With PBEsol on r2SCAN geometries, we obtain for Au_Pd in a-Pd78Cu6Si16 (averaged over the different sites) (remark: the same calculation in r2SCAN missed its lab check; a learned potential made the glass; some hops end in hardly any well; sites were chosen for an easy hop of the host's atom) an activation energy of the vacancy hop relative to Pd's own (barrier difference less binding) of -0.19 eV.
Calculations on Pt on Pd's site in amorphous Pd78Cu6Si16 (mean over sites) with r2SCAN (remark: this method missed its lab check; a learned potential made the glass; some hops end in hardly any well; sites were chosen for an easy hop of the host's atom) yield an activation energy of the vacancy hop relative to Pd's own (barrier difference less binding) of 0.11 eV.